Computed values

cubic ordered In₀.₇₅Ga₀.₂₅P (space group P4̄3m) by DD-r²SCANH with spin-orbit coupling => lowest direct band-to-band transition energy minus band gap in DD-r2SCANH 0.00 eV